Computed values

- Pt(CH3)2(ads) on PtSi(011) (b < a < c setting) with outermost Si layer: rev-vdW-DF2 (remark: this method missed its lab check; a pose with a barely broken bond is lower; some starts fell apart, so it may be short-lived) formation energy relative to Pt(s), CH4(g) and H2(g) 0.75 eV
- clean (110) surface of NiAl, C atom (in CH3; bonded to 3 H, and to Al and 2 Ni of the surface) of reacted GaMe3 (split into C2H6Ga (on Ni) and CH3 (on Al and Ni)), coverage = 1.08/nm2: RPBE ΔSCF on r2SCAN+rVV10 geometries (remark: its lab check passed, but had no case like this; other products may be lower) C 1s core-electron binding energy (CEBE) from EF on a scale anchored to one measured line 284.11 eV
- hydroxylated m-HfO2(-111) with 2.3 terminal and 2.3 bridging OH groups per nm², band of the bend of OH bonded to two Hf (the 3rd highest in wavenumber of 4 such; one mode per cell) at the reacting site after the step O-H* + WF6 → O-WF5* + HF, lateral cell size 1.3 nm²: PBEsol (remark: such values missed their lab check in r2SCAN+rVV10; the product may have lower forms; less sure, as it couples to atoms that were held) harmonic frequency 887 cm-1
- CH3CCH* on TiSi2(131) (C54 phase, Si/Ti termination, cell with a < b < c): detailed balance with unit sticking on optB88-vdW//rev-vdW-DF2 (remark: the same calculation in rev-vdW-DF2 missed its lab check on binding energies) desorption rate constant at 200 °C, log10(k/s⁻¹) -10.7, desorption rate constant at 300 °C, log10(k/s⁻¹) -5.8, desorption rate constant at 400 °C, log10(k/s⁻¹) -2.3